Formula	Symmetry	Functional	Net moment [μB/atom]
CoCrN2	I-42d, #122	DFT-r2SCAN	0.25
TlOsTaO6	Cm	DFT-r2SCAN	0.00